Simulation summary

crystal	symmetry	case	theory	remark	defect formation energy at mid-gap [eV]
Ta2Ni3S8	Pbam	Ni on Ta's site, in the growth that favours it most	r2SCAN with HSE06 band edges	-	1.65
GeAs$_{2}$O$_{4}$	P2$_{1}$/c, no. 14	aluminum-on-germanium substitution, under the most favorable growth conditions for the defect	r2SCAN with HSE06 band edges	-	1.60
Bi$_{3}$In$_{4}$S$_{10}$	P-1, no. 2	chlorine-on-sulfur substitution, 2i, frac. coords. 0.38 0.46 0.67, growth conditions minimizing the defect's E$_{form}$	r2SCAN with HSE06 band edges	further charges may be stable	0.09
Ca$_{2}$Mg$_{2}$GeSi	P4mm, no. 99	silicon vacancy, under the most favorable growth conditions for the defect	r2SCAN with HSE06 band edges	further charges may be stable	1.43
NdCuS$_{2}$	P2$_{1}$/c, no. 14	native sulfur interstitial, under the most favorable growth conditions for the defect	r2SCAN with HSE06 band edges	further charges may be stable	1.51
Cu$_{4}$SnP$_{10}$	R3m, no. 160	carbon-on-phosphorus substitution, Wyck. 3a, frac. coords. 0 0 0.87, most defect-favoring growth limit	r2SCAN with HSE06 band edges	-	1.97
HgIn$_{4}$As$_{4}$Se	R3m, no. 160	dysprosium-on-mercury substitution, under the most favorable growth conditions for the defect	r2SCAN+rVV10 with HSE06 band edges	-	0.93
TiS$_{2}$ (titanium disulphide)	R-3m, no. 166	hydrogen in an interstitial position, under the most favorable growth conditions for the defect	r2SCAN+rVV10 with HSE06 band edges	-	0.70
Ag$_{2}$GeTe$_{2}$S	Cmc2$_{1}$, no. 36	silver vacancy, under the most favorable growth conditions for the defect	r2SCAN+rVV10 with HSE06 band edges	-	0.18
InAl7N8	Cm	interstitial N, in equilibrium with the phases into which the crystal would decompose	r2SCAN with HSE06 band edges	-	4.11
AgIn2PSe2	I-4m2	N on Se's site, in the growth that favours it most	r2SCAN+rVV10 with HSE06 band edges	further charges may be stable	3.25
RhF$_{3}$ (rhodium(III) fluoride)	R-3c, no. 167	hydrogen in an interstitial position, under the most favorable growth conditions for the defect	r2SCAN with HSE06 band edges	-	1.22